Simulation summary

HSE predicts that Al_Hf-N_O in baddeleyite-type HfO2 (charge +3, spin 1/2, on the O site with 3 Hf at a mean 2.08 Å, about C1 symmetry, nucleus: O with 1 Al at 1.85 Å and 3 Hf at 2.19 to 2.26 Å, 2.61 Å from the atom with the most spin) has an isotropic ¹⁷O hyperfine coupling a of -2.27 MHz, an axial ¹⁷O hyperfine coupling b (A∥ = a + 2b) of -2.23 MHz, a quadrupole coupling eQVzz/h of ¹⁷O of 1.18 MHz, a field-gradient asymmetry η of 0.61, a net spin on the atom (in its Voronoi cell) of 0.012 electrons and a net p spin on the atom (in its PAW sphere) of 0.009 electrons.
HSE predicts that Cl_O-V_O in sapphire (Al2O3) (charge 0, spin 1/2, about C1 symmetry, nucleus: O with 3 Al at 1.78 to 1.86 Å, 2.56 Å from the atom with the most spin) has an isotropic ¹⁷O hyperfine coupling a of -73.0 MHz, an axial ¹⁷O hyperfine coupling b (A∥ = a + 2b) of -7.56 MHz, a quadrupole coupling eQVzz/h of ¹⁷O of 3.35 MHz, a field-gradient asymmetry η of 0.34, a net spin on the atom (in its Voronoi cell) of 0.056 electrons and a net s spin on the atom (in its PAW sphere) of 0.008 electrons.
HSE gives Au_Si in low quartz (SiO2) (charge -2, spin 1/2, about C1 symmetry, nucleus: O with 1 Si at 1.55 Å and 1 Au at 2.38 Å, 2.38 Å from the atom with the most spin) an isotropic ¹⁷O hyperfine coupling a of -31.2 MHz, an axial ¹⁷O hyperfine coupling b (A∥ = a + 2b) of -9.88 MHz, a quadrupole coupling eQVzz/h of ¹⁷O of -2.71 MHz, a field-gradient asymmetry η of 0.88, a net spin on the atom (in its Voronoi cell) of 0.058 electrons and a net s spin on the atom (in its PAW sphere) of 0.004 electrons.